First-principles data

compound	space group	functional	result
Pd₂Pt₅B₂	No. 2	DFT (r2SCAN)	interband ε2 (3 eV) 10; interband ε2 (5 eV) 7.9
Au₄Sn₂BiSb	No. 139	DFT (r2SCAN)	interband ε2 (3 eV) 5.5; interband ε2 (5 eV) 3.0
La₃Zn₃Sn₂	No. 63	DFT (r2SCAN)	interband ε2 (0.5 eV) 43; interband ε2 (0.75 eV) 26; interband ε2 (1 eV) 21; interband ε2 (1.25 eV) 23; interband ε2 (1.5 eV) 21; interband ε2 (2 eV) 16
BaRhZn2Ge	P4/mmm	DFT (r2SCAN)	interband ε2 (3 eV) 17; interband ε2 (5 eV) 5.9
NbCo₄Au	No. 216	DFT (r2SCAN)	interband ε2 (3 eV) 17; interband ε2 (5 eV) 9.3
HfGa2	I41/amd	DFT (r2SCAN)	interband ε2 (3 eV) 20; interband ε2 (5 eV) 11
Sr4Ca3Sn3N2	Cmmm	DFT (r2SCAN)	interband ε2 (0.5 eV) 7.9; interband ε2 (0.75 eV) 4.5; interband ε2 (1 eV) 4.8; interband ε2 (1.25 eV) 12; interband ε2 (1.5 eV) 12; interband ε2 (2 eV) 11
FeCoP	No. 189	DFT (r2SCAN)	interband ε2 (0.5 eV) 18; interband ε2 (0.75 eV) 36; interband ε2 (1 eV) 32; interband ε2 (1.25 eV) 41; interband ε2 (1.5 eV) 26; interband ε2 (2 eV) 25